Computed values

Compound & Symmetry & System & Theory & Ionization energy [eV] \\
\hline
In3Al2As5 & R3m & (11-20) surface, 6.3 Å film & r2SCAN & 5.35 \\